DFT results

Within PET-OMat-S (machine-learned potential), Al3Ga2InP6 in P3m1, #156 is found to have an atomic volume of 21.7 Å3/atom.
Within HSE06 hybrid DFT, CoCuY2 in P4/mmm, #123 (remark: not the ground state; doubtful) is found to have a bulk modulus of 63 GPa.
CoMg2Sn in P6_3/mmc, #194 (+1% isotropic strain within the (0001) plane) was studied in DFT-LDA, where its calculated bandgap equals 0.00 eV.
PtRh3Y4 in P4/mmm, #123 (+1% isotropic strain within the (110) plane) was studied in DFT (PBEsol), where its D(E) averaged from about 0.2 eV below to about 0.2 eV above EF equals 0.500 states/eV per atom and its mean biaxial stress (tension positive) equals 1.525 GPa.
CaSe2Y in R-3m, #166 (+3% isotropic strain within the (0001) plane) was studied in PET-MAD-S 1.6 (machine-learned potential), where its atomic volume equals 25.6 Å3/atom.
CS2 in Pnma, #62 was studied in DD-RSH-CAM, where its calculated bandgap equals 5.90 eV.
La2P3Pd4 in I-4m2, #119 was studied in DFT (PBEsol), where its cell length a equals 4.151 Å, its c equals 19.13 Å, its density equals 8.024 g cm⁻³ and its average nearest-neighbour interatomic distance equals 2.545 Å.
Mg3HgAg2 in P4/mmm was studied in r2SCAN-L, where its atomic volume equals 19.0 Å3/atom.
Within r2SCAN meta-GGA, Nb6O16Sr in Amm2, #38 is found to have an electron effective mass of 0.61 m_e.
Within SevenNet-0 (machine-learned potential), Ba2Ni2Sn in C2/c, #15 is found to have a softest optical mode frequency at q = 0 (negative if unstable) of 53.30 cm⁻¹.
Within r2SCAN+D3(BJ), HfTe in P4/nmm (+3.6% biaxial strain in the (001) plane) is found to have an atomic volume of 25.3 Å3/atom.
Al2Ca3In4 in C2/m, #12 was studied in r2SCAN meta-GGA, where its D(E) averaged from about 0.2 eV below to about 0.2 eV above EF equals 0.365 states/eV per atom, its GH equals 26.43 GPa, its aggregate Young's modulus Y (VRH) equals 65.24 GPa, its Poisson's ratio (Hill) equals 0.234, its polycrystalline longitudinal sound velocity equals 4.113 km s⁻¹ and its vt (polycrystal) equals 2.423 km s⁻¹.